Computed values

At the optB88-vdW level, monoclinic Ba₅YC₆ (C2/m, monoclinic) (+0.75% uniaxial strain along [010]) shows a density of states within about 0.4 eV of the Fermi level of 1.100 states/eV per atom. At the optPBE-vdW level, La2Y3LuO9 (P3m1) shows a hole mass (harmonic mean over directions) of 8.152 m_e. At the r2SCAN+rVV10 level, orthorhombic K₂In₂O₂TeS (Pmm2, orthorhombic) (remark: doubtful: it includes the strain energy of another functional's geometry) shows a formation energy of -1.19 eV per atom. According to r²SCAN, monoclinic RhCu₅ (C2/m, monoclinic) has a density of states within about 0.2 eV of the Fermi level of 0.443 states/eV per atom. At the LDA level, FeCoPBr (Pmm2) shows a density of states within about 0.2 eV of the Fermi level of 0.675 states/eV per atom and a mean Fermi velocity of 2.275 10⁵ m/s. At the GGA-PBEsol level, fluorite-type cobalt disilicide (Fm-3m, cubic) shows a bulk modulus of 195 GPa. When CoSi2 (Fm-3m) is measured, the bulk modulus is 158 GPa (298 K, 660 Å film on Si(100), from fitted C11 and C12, Brillouin scattering). At the GGA-PBEsol level, tetragonal lead titanium oxide (+0.75% shear strain between [110] and [001]) (remark: doubtful: it relaxed to a cell whose proportions differ from the given one's by over 8%) shows a calculated smallest direct gap of 2.366 eV. According to r²SCAN, LiScO2 (R-3m) has a mean electron effective mass of 0.60 electron masses.